DFT results

Q: What does r2SCAN meta-GGA give for monoclinic Ba3Sn3N4 [P21]?
A: The largest atom-resolved magnetic moment is 0.24 μ_B, the saturation magnetic polarisation Js is 0.00 T, the abs((N_↑ − N_↓)/(N_↑ + N_↓)) at EF is 0.00 % and the energy by which FM order is favored over the best competing order is -22 meV per magnetic atom.

Task: estimate the r2SCAN meta-GGA result for monoclinic CaNiSnN2 [P21/m] (remark: the magnetic order is undecided).
Answer: largest atom-resolved magnetic moment 0.84 μ_B, saturation magnetic polarisation Js 0.12 T and abs((N_↑ − N_↓)/(N_↑ + N_↓)) at EF 59 %